Relaxed structures from a DFT study of a free-standing (100) film of 6 cation layers cut from β (C2/m) Ga2O3; indexed on a 12.2 × 3.0 × 5.8 Å cell, 2×1 cell, bare, doped with 1 Sn for Ga and 1 N for O per 35 Å² cell

They can include metastable forms, forms that only their symmetry keeps from distorting, and reference structures, such as a clean host or a free molecule. Many lattices were held, and may come from another functional. Learned potentials proposed many of the starting structures, and made any amorphous part.

A film (23 Ga, 1 N, 35 O and 1 Sn atoms), relaxed in r2SCAN+rVV10:
60
Lattice="6.0842 0 0 0 5.8131 0 0 0 30.1" pbc="T T F"
O 1.523 1.641 6.978
O 4.565 1.641 6.977
O 1.523 4.15 6.994
O 4.565 4.15 6.994
Ga 0.002 2.895 7.248
Ga 3.044 2.895 7.248
Ga 1.523 5.807 7.857
Ga 4.565 5.807 7.856
O 0.002 0 8.922
O 3.044 0 8.922
O 0.002 2.87 9.143
O 3.044 2.87 9.143
Ga 1.523 2.901 10.167
Ga 4.565 2.901 10.167
Ga 0.002 5.721 10.871
Ga 3.044 5.721 10.871
O 1.523 4.519 11.014
O 4.565 4.519 11.015
O 1.523 1.278 11.068
O 4.565 1.278 11.068
O 0.001 0.122 12.899
O 3.043 0.121 12.899
O 0.001 2.719 12.957
O 3.043 2.719 12.957
Ga 1.522 1.495 13.074
Ga 4.564 1.496 13.074
Ga 0.001 4.328 13.845
Ga 3.043 4.327 13.845
O 1.522 4.362 14.885
O 4.564 4.361 14.885
O 1.522 1.388 15.002
O 4.564 1.389 15.002
Ga 0 1.425 16.042
Ga 3.043 1.423 16.044
Ga 1.523 4.259 16.812
Ga 4.562 4.255 16.814
O 0.001 3.033 16.932
O 3.042 3.033 16.927
O 3.045 5.63 16.992
O 6.082 5.631 16.989
O 1.523 4.469 18.816
O 4.562 4.467 18.818
O 1.523 1.225 18.872
O 4.561 1.234 18.889
Ga 3.045 0.023 19.028
Ga 6.081 0.025 19.015
Ga 1.508 2.845 19.707
Ga 4.578 2.854 19.734
O 3.032 2.888 20.739
O 0.012 2.882 20.768
O 6.078 5.723 20.948
O 3.046 5.73 20.979
Ga 1.504 5.71 22.001
Ga 4.581 0.033 22.078
Ga 6.046 2.8 22.693
Sn 3.085 2.808 22.785
O 1.478 1.515 22.919
O 4.607 4.207 22.941
O 1.48 4.089 22.969
N 4.638 1.571 23.123

A film (23 Ga, 1 N, 35 O and 1 Sn atoms), relaxed in r2SCAN+rVV10:
60
Lattice="6.0842 0 0 0 5.8131 0 0 0 30.1" pbc="T T F"
O 1.523 1.64 6.98
O 4.565 1.64 6.979
O 1.523 4.15 6.997
O 4.565 4.15 6.997
Ga 0.002 2.894 7.249
Ga 3.044 2.894 7.249
Ga 1.523 5.806 7.862
Ga 4.565 5.807 7.861
O 0.001 0.001 8.927
O 3.045 0.001 8.927
O 0.002 2.868 9.144
O 3.045 2.868 9.144
Ga 1.523 2.899 10.167
Ga 4.565 2.904 10.166
Ga 0.004 5.718 10.878
Ga 3.043 5.717 10.878
O 1.523 4.517 11.012
O 4.566 4.52 11.015
O 1.523 1.278 11.07
O 4.567 1.282 11.075
O 0.011 0.118 12.905
O 3.038 0.117 12.904
O 0.011 2.725 12.977
O 3.038 2.727 12.965
Ga 1.526 1.496 13.074
Ga 4.565 1.504 13.064
Ga 0.019 4.333 13.875
Ga 3.034 4.329 13.872
O 1.528 4.363 14.948
O 4.568 4.367 14.889
O 1.529 1.378 15.007
O 4.561 1.383 14.975
Ga 3.056 1.389 16.038
Ga 6.076 1.438 16.007
Ga 4.552 4.244 16.808
O 3.081 2.997 16.918
O 6.062 3.027 16.929
Ga 1.554 4.195 16.909
O 3.098 5.636 17.029
O 6.026 5.671 17.005
O 4.536 4.41 18.922
N 1.566 4.471 18.88
O 1.566 1.325 19.011
O 4.503 1.227 19.057
Sn 0.027 5.803 19.126
Ga 3 5.783 19.123
Ga 4.535 2.845 19.928
Ga 1.534 2.932 19.896
O 6.073 2.852 20.93
O 3.038 2.865 20.967
O 3.041 5.755 21.153
O 6.068 5.757 21.208
Ga 1.536 5.764 22.243
Ga 4.53 5.763 22.26
Ga 6.078 2.856 22.834
Ga 3.036 2.857 22.853
O 1.514 1.602 23.109
O 4.556 1.604 23.119
O 1.513 4.11 23.109
O 4.557 4.11 23.121

A film (23 Ga, 1 N, 35 O and 1 Sn atoms), relaxed in r2SCAN+rVV10:
60
Lattice="6.0842 0 0 0 5.8131 0 0 0 30.2" pbc="T T F"
O 1.522 1.641 7.017
O 4.565 1.641 7.017
O 1.522 4.15 7.031
O 4.565 4.15 7.031
Ga 0.001 2.894 7.287
Ga 3.044 2.894 7.286
Ga 1.523 5.806 7.896
Ga 4.564 5.806 7.896
O 0.001 0 8.961
O 3.043 0 8.961
O 0.001 2.872 9.183
O 3.043 2.872 9.182
Ga 1.523 2.902 10.208
Ga 4.564 2.902 10.208
Ga 0.001 5.724 10.908
Ga 3.043 5.725 10.911
O 1.525 1.277 11.106
O 4.561 1.277 11.106
O 1.523 4.519 11.058
O 4.563 4.519 11.058
O 0.001 0.123 12.933
O 3.043 0.124 12.945
O 0.001 2.715 12.97
O 3.043 2.712 12.995
Ga 1.519 1.493 13.118
Ga 4.567 1.493 13.118
Ga 0.001 4.32 13.855
Ga 3.043 4.322 13.873
O 1.513 4.352 14.904
O 4.573 4.352 14.904
O 1.506 1.406 15.049
O 4.58 1.406 15.049
Ga 0.001 1.445 16.115
Ga 3.043 1.364 16.091
Ga 1.557 4.266 16.826
Ga 4.53 4.266 16.826
O 3.043 2.965 17.031
O 0.001 3.088 16.992
N 3.043 5.575 17.083
O 0.001 5.684 17.156
Sn 3.043 0.032 19.113
O 1.45 1.297 19.145
O 4.636 1.298 19.145
O 1.457 4.46 19.078
O 4.629 4.46 19.078
Ga 0.001 0.011 19.17
Ga 1.496 2.889 20.022
Ga 4.59 2.889 20.022
O 3.043 2.9 21.009
O 0.001 2.907 21.065
O 0.001 5.778 21.209
O 3.043 5.78 21.22
Ga 1.507 5.792 22.287
Ga 4.58 5.792 22.287
Ga 0.001 2.891 22.943
Ga 3.043 2.89 22.916
O 1.527 1.629 23.17
O 4.559 1.629 23.17
O 1.527 4.147 23.183
O 4.558 4.147 23.183

A film (23 Ga, 1 N, 35 O and 1 Sn atoms), relaxed in r2SCAN+rVV10:
60
Lattice="6.0842 0 0 0 5.8131 0 0 0 30.1" pbc="T T F"
O 1.534 1.613 6.984
O 4.563 1.61 6.98
O 1.534 4.13 7.011
O 4.563 4.13 6.995
Ga 0.004 2.868 7.229
Ga 3.051 2.867 7.248
Ga 1.543 5.785 7.887
Ga 4.557 5.78 7.88
O 0.006 5.801 8.923
O 3.052 5.794 8.982
O 3.056 2.843 9.149
O 6.083 2.852 9.113
Ga 1.515 2.91 10.124
Ga 4.582 2.86 10.165
Ga 6.076 5.708 10.861
O 1.499 4.506 11.015
O 4.607 4.477 11.008
Ga 3.077 5.657 10.978
O 1.464 1.312 11.079
O 4.624 1.279 11.115
N 3.087 0.117 12.962
O 6.059 0.062 13.017
O 6.029 2.713 13.147
O 3.087 2.804 13.107
Ga 4.524 1.434 13.192
Sn 1.548 1.456 13.19
Ga 3.055 4.409 14.022
Ga 6.059 4.323 14.057
O 1.513 4.342 15.075
O 4.56 4.355 15.111
O 4.566 1.402 15.192
O 1.508 1.403 15.253
Ga 3.062 1.436 16.259
Ga 6.053 1.436 16.277
Ga 1.519 4.263 17.013
Ga 4.559 4.264 17.03
O 3.039 3.039 17.151
O 6.08 3.043 17.159
O 3.039 5.636 17.194
O 6.081 5.634 17.201
O 1.521 4.481 19.028
O 4.559 4.482 19.035
O 1.519 1.238 19.084
O 4.562 1.239 19.078
Ga 0 0.034 19.229
Ga 3.039 0.036 19.228
Ga 1.52 2.858 19.927
Ga 4.562 2.855 19.93
O 0 2.886 20.952
O 3.041 2.885 20.953
O 3.041 5.756 21.177
O 6.082 5.755 21.177
Ga 1.52 5.763 22.242
Ga 4.561 5.762 22.242
Ga 3.04 2.861 22.848
Ga 6.083 2.861 22.848
O 1.519 1.606 23.105
O 4.562 1.606 23.104
O 1.52 4.114 23.12
O 4.562 4.114 23.12

A film (23 Ga, 1 N, 35 O and 1 Sn atoms), relaxed in r2SCAN+rVV10:
60
Lattice="6.0842 0 0 0 5.8131 0 0 0 30.2" pbc="T T F"
O 1.501 1.613 7.02
O 4.543 1.608 6.992
O 1.501 4.112 7.025
O 4.543 4.113 6.997
Ga 3.028 2.861 7.287
Ga 6.059 2.861 7.287
Ga 1.5 5.769 7.875
Ga 4.542 5.768 7.851
O 3.031 5.778 8.928
O 6.053 5.778 8.928
O 3.042 2.858 9.184
O 6.042 2.859 9.184
Ga 1.5 2.815 10.203
Ga 4.542 2.899 10.244
Ga 0.013 5.711 10.865
Ga 2.984 5.712 10.866
O 1.5 4.426 11.1
O 4.542 4.557 11.066
N 1.498 1.199 11.155
O 4.54 1.313 11.246
O 3.078 0.077 13.178
O 5.998 0.077 13.178
Ga 4.538 1.444 13.25
Sn 1.496 1.463 13.184
O 3.083 2.749 13.245
O 5.992 2.749 13.246
Ga 3.039 4.333 14.161
Ga 6.033 4.333 14.161
O 1.493 4.349 15.167
O 4.535 4.358 15.22
O 1.493 1.388 15.272
O 4.535 1.388 15.255
Ga 3.029 1.42 16.311
Ga 6.04 1.42 16.311
Ga 4.531 4.246 17.128
Ga 1.489 4.253 17.105
O 3.006 3.022 17.218
O 6.058 3.022 17.219
O 3.004 5.633 17.278
O 6.057 5.632 17.278
O 1.486 4.472 19.111
O 4.528 4.469 19.115
O 1.484 1.233 19.176
O 4.526 1.232 19.169
Ga 3.003 0.034 19.306
Ga 6.05 0.034 19.306
Ga 4.524 2.847 20.022
Ga 1.482 2.852 20.018
O 3.003 2.881 21.043
O 6.046 2.881 21.043
O 3.002 5.747 21.258
O 6.043 5.747 21.258
Ga 1.48 5.757 22.323
Ga 4.522 5.756 22.324
Ga 3.001 2.857 22.939
Ga 6.043 2.857 22.939
O 1.48 1.599 23.19
O 4.522 1.599 23.189
O 1.48 4.11 23.207
O 4.523 4.11 23.208

A film (23 Ga, 1 N, 35 O and 1 Sn atoms), relaxed in r2SCAN+rVV10:
60
Lattice="6.0842 0 0 0 5.8131 0 0 0 30.2" pbc="T T F"
O 1.536 1.653 7.008
O 4.578 1.654 6.995
O 1.535 4.155 7.002
O 4.578 4.156 7.011
Ga 0.014 2.904 7.283
Ga 3.056 2.904 7.283
Ga 4.578 0.004 7.857
Ga 1.536 5.807 7.858
O 0.012 0.003 8.923
O 3.059 0.003 8.923
O 0.013 2.893 9.179
O 3.057 2.893 9.179
Ga 1.535 2.795 10.245
Ga 4.577 2.978 10.19
Ga 0.093 5.729 10.859
Ga 2.98 5.73 10.859
O 1.537 4.432 11.084
O 4.579 4.613 11.062
N 1.535 1.214 11.227
O 4.576 1.373 11.186
O 0.01 0.082 13.176
O 3.058 0.082 13.176
Ga 1.534 1.467 13.161
Sn 4.576 1.47 13.244
O 0.045 2.766 13.241
O 3.022 2.766 13.241
Ga 0.023 4.344 14.167
Ga 3.042 4.344 14.167
O 1.531 1.397 15.218
O 4.574 4.349 15.19
O 1.533 4.371 15.205
O 4.574 1.395 15.309
Ga 0.045 1.424 16.312
Ga 3.019 1.425 16.311
Ga 4.571 4.249 17.115
Ga 1.53 4.255 17.124
O 0.014 3.026 17.221
O 3.047 3.026 17.221
O 0.012 5.636 17.278
O 3.048 5.636 17.278
O 1.529 4.476 19.118
O 4.571 4.473 19.109
O 1.528 1.238 19.168
O 4.57 1.235 19.173
Ga 0.007 0.038 19.305
Ga 3.05 0.039 19.304
Ga 1.527 2.853 20.02
Ga 4.569 2.853 20.017
O 0.005 2.885 21.041
O 3.049 2.885 21.041
O 0.005 5.752 21.256
O 3.048 5.752 21.256
Ga 1.526 5.761 22.321
Ga 4.568 5.762 22.321
Ga 0.005 2.861 22.937
Ga 3.047 2.861 22.937
O 1.526 1.604 23.187
O 4.568 1.604 23.188
O 1.526 4.114 23.204
O 4.568 4.115 23.205
